Calculated properties

[PBEsol] RuIrP in No. 216, wavelength: 450, thickness: 10: plasma energy (minimum over polarisation directions) = 8.19 eV, optical reflectivity at a wavelength of 450 nm = 48 %, plasmonic figure of merit −ε′/ε″ at 450 nm = 0.02, color coordinate L* = 73, CIELAB a* = 15, colour coordinate b* = 0.00
[PBEsol] SrPb2Sn in No. 123, wavelength: 532, thickness: 10: plasma energy (minimum over polarisation directions) = 4.20 eV, optical reflectivity at a wavelength of 532 nm = 80 %, plasmonic figure of merit −ε′/ε″ at 532 nm = 1.73, color coordinate L* = 92, CIELAB a* = 1, colour coordinate b* = 2
[r2SCAN+rVV10] YZnSi in No. 187, wavelength: 510, thickness: 10: plasma energy (minimum over polarisation directions) = 4.06 eV, optical reflectivity at a wavelength of 510 nm = 46 %, plasmonic figure of merit −ε′/ε″ at 510 nm = 0.00, color coordinate L* = 73, CIELAB a* = -1, colour coordinate b* = 6
[PBEsol] SrSb2Te in No. 123, wavelength: 532, thickness: 10: plasma energy (minimum over polarisation directions) = 6.61 eV, optical reflectivity at a wavelength of 532 nm = 75 %, plasmonic figure of merit −ε′/ε″ at 532 nm = 1.38, color coordinate L* = 90, CIELAB a* = 0.00, colour coordinate b* = 7
[PBEsol] MgPtGe in No. 216, wavelength: 633, thickness: 10: plasma energy (minimum over polarisation directions) = 7.09 eV, optical reflectivity at a wavelength of 633 nm = 81 %, plasmonic figure of merit −ε′/ε″ at 633 nm = 2.36, color coordinate L* = 86, CIELAB a* = -2, colour coordinate b* = 45
[PBEsol] CaInSn2 in No. 123, wavelength: 633, thickness: 10: plasma energy (minimum over polarisation directions) = 6.86 eV, optical reflectivity at a wavelength of 633 nm = 79 %, plasmonic figure of merit −ε′/ε″ at 633 nm = 1.28, color coordinate L* = 90, CIELAB a* = 0.00, colour coordinate b* = 1
[r2SCAN] Sc2SeI2 in P-3m1, wavelength: 633, thickness: 10: plasma energy (minimum over polarisation directions) = 0.19 eV, optical reflectivity at a wavelength of 633 nm = 29 %, plasmonic figure of merit −ε′/ε″ at 633 nm = 0.00, color coordinate L* = 59, CIELAB a* = -13, colour coordinate b* = 34
[r2SCAN] zirconium tritelluride in No. 11, wavelength: 633, thickness: 10: plasma energy (minimum over polarisation directions) = 1.05 eV, optical reflectivity at a wavelength of 633 nm = 42 %, plasmonic figure of merit −ε′/ε″ at 633 nm = 0.00, color coordinate L* = 68, CIELAB a* = 4, colour coordinate b* = 3